Simulation summary

compound & space group & method & magnetisation [T] \\
\hline
alpha-nickel molybdate & No. 12 & r²SCAN+U & 0.32 \\
monoclinic La3Ga5NbO14 & No. 5 & r2SCAN & 0.038 \\